compound	space group	system	functional	remark	result
Ta2W3S10	Cm	sheet, 1 layer	HSE06+D3(BJ)	-	computed band gap Eg 0.00 eV
SrScP	P4/nmm	(100) surface, 22.9 Å film	r2SCAN+SOC	-	workfunction 3.15 eV
LiInTe2	Pnnm	-	PBEsol	-	volume 26.6 Å³ per atom
Cu3Ti-type Cu3Sn(001)	-	4.8 Å film	HSE06	doubtful	workfunction 4.49 eV
Cu2 K1 Na1 Te2(11-20)	P-3m1	11.0 Å film	HISS	-	conduction band minimum below the vacuum level 2.40 eV
La2Pd4GaAl3	C222	-	MS1	-	density of states within about 0.4 eV of the Fermi energy 0.640 states/eV per atom
double perovskite La2ZnPtO6(010)	-	5.7 Å film	PBEsol	-	surface energy γ 1.35 J m⁻²
Ge1 Hf2 O8 Ti1	P2/m	La(Hf) center, 1 in 4	r2SCAN	-	average distance from the dopant site to its 6 nearest neighbors 2.447 Å; relative change in mean atomic volume 8.405 %
Hg1 O2 Zn1(11-20)	R-3m	9.6 Å film	HSE06	-	computed band gap Eg 2.66 eV
Hg5 S2 Te3	I-4m2	-	PBEsol	-	elastic constant C44 16.18 GPa; ν_VRH 0.375; isotropic aggregate VP 2.877 km/s; polycrystalline transverse sound velocity 1.285 km/s; Debye temperature from elastic wave velocities 137.9 K
Ge7 Sb1 Si16	C2/m	close pair	PET-OMat-S (machine-learned potential)	-	pair binding energy (negative = bound) 0.380 eV
4H-Ag	-	-	r2SCAN	-	density of states within about 0.4 eV of the Fermi energy 0.247 states/eV per atom
Al1 Co2 Si2	P-3m1	Ru(Co) center, 1 in 12	PBEsol	-	density of states within about 0.4 eV of the Fermi energy 0.365 states/eV per atom
MAX-phase Zr2InN	-	S(N) center, 1 in 8	PBEsol	-	density of states within about 0.4 eV of the Fermi energy 0.413 states/eV per atom
Cs4Tl4Te4SeS	P-1	-	HSE06	-	computed band gap Eg 0.00 eV
Ca2 Cl2 Ni1 O10 Te4	P-1	-	M08-HX	-	computed largest Eg near the Fermi energy 7.367 eV; computed occupied-unoccupied gap 7.367 eV; maximum local spin moment 1.756 μB
Co1 Fe1	P4mm	neutral Co(Fe) center (site 2 of 4), 32-atom cell, Co-rich	MACE-MPA-0 (machine-learned potential)	-	energy of formation 0.24 eV
C6 Nb2 Si3 W1	P3m1	As(C) center (site 1 of 6), 1 in 24	r2SCAN	-	energy of substitution 2.13 eV
Al3 Co2(10-11)	R-3m	4.7 Å film	HSE06	-	workfunction 4.06 eV
Au1 Hf1 In1	Cmcm	Cu(Au) center, 1 in 10	SOGGA11	-	density of states within about 0.4 eV of the Fermi energy 0.364 states/eV per atom
Ga1 Ni1 V4(100)	Cmmm	3.9 Å film	HSE06	-	computed band gap Eg 0.00 eV
Cu7 In6	R-3m	-	BEEF-vdW	-	density of states within about 0.4 eV of the Fermi energy 0.335 states/eV per atom
B1 Hf5 N4	I4/m	-	r2SCAN	-	volume 11.9 Å³ per atom
As1 In4 Sb3	I-42m	-	r2SCAN	-	computed band gap Eg 0.00 eV